Simulation summary

Fe1 Hf2 Mg1 [P4/mmm]
functional: DFT-PBEsol
volume: 19 Å3/atom

As2 Ba3 Bi1 [P6̄2m]
functional: PET-OMat-S+D3(BJ) (machine-learned potential)
volume: 39 Å3/atom